Simulation summary

compound & symmetry & case & method & remark & true stress at the first instability (an elastic one) [GPa] & engineering shear strain at the first instability [%] \\
\hline
tantalum mononitride & P$\bar{6}$2m, hexagonal & ε phase, (01$\bar{1}$0)[0001] shear, other stress components relaxed & r2SCAN & not checked against measurements; approximate; only a few wavevectors were tested & 28.8 & 17.7 \\